| crystal | system | functional | remark | result |
|---|---|---|---|---|
| indium zinc oxide (amorphous, 1 In per 5 Zn) | O atom (neighbours Zn at 1.95 Å (which has 4 O), Zn at 1.96 Å (4 O), Zn at 1.98 Å (4 O), Zn at 2.04 Å (4 O)), defect-free, melt-quenched sample 1 | r2SCAN | not checked against measurements; a learned potential made the glass | initial-state O 1s binding-energy shift (relative to its element's mean in the defect-free film) 0.23 eV |
| amorphous InGaZnO4 | O atom (bonded to 1 In, 1 Ga and 1 Zn; to 1 In, 1 Ga and 2 Zn without the defect; 3.21 Å from the defect) at an O vacancy holding two H (charge +2; as one H on metal and a hydroxyl; the missing O was bonded to 3 In and 1 Zn; nearest metals In at 1.8 Å, Zn at 2.0 Å, In at 2.4 Å, In at 2.6 Å and Ga at 3.5 Å) | r2SCAN | not checked against measurements; a learned potential made the glass; includes a lasting rearrangement of the glass; without the cell's charged background, about 0.2 eV higher per unit of positive charge; with the core hole its sign may differ | initial-state O 1s binding-energy shift (relative to its element's mean in the defect-free film) -0.31 eV; initial-state O 1s binding-energy shift (relative to the same atom without the defect) -0.35 eV |
| gallium zinc oxide (amorphous, 5 Ga per 1 Zn) | O atom (bonded to 2 Ga and 1 Zn; 3.90 Å from the defect) at an O vacancy holding one H (charge -1; as H on metal; the missing O was bonded to 3 Ga; nearest metals Ga at 1.6 Å, Ga at 1.8 Å, Ga at 2.1 Å, Ga at 3.4 Å and Ga at 3.4 Å) | r2SCAN | not checked against measurements; a learned potential made the glass; metals trap two of the electrons, and in HSE06 such forms are almost never as stable as charge +1; without the cell's charged background, about 0.2 eV higher per unit of positive charge; with the core hole its sign may differ | initial-state O 1s binding-energy shift (relative to its element's mean in the defect-free film) -0.04 eV; initial-state O 1s binding-energy shift (relative to the same atom without the defect) 0.03 eV |
| amorphous multicomponent oxide with In, Ga and Zn cations in a mole ratio of 2:1:3 | O atom (bonded to 2 In and 1 Ga; 2.42 Å from the defect) at an O vacancy holding two H (charge +2; as one H on metal and a hydroxyl; the missing O was bonded to 1 In and 3 Zn; nearest metals Zn at 1.7 Å, Zn at 2.2 Å, Zn at 2.2 Å, In at 2.5 Å and Zn at 3.0 Å) | r2SCAN | not checked against measurements; a learned potential made the glass; without the cell's charged background, about 0.2 eV higher per unit of positive charge; with the core hole its sign may differ | initial-state O 1s binding-energy shift (relative to its element's mean in the defect-free film) -0.02 eV; initial-state O 1s binding-energy shift (relative to the same atom without the defect) -0.25 eV |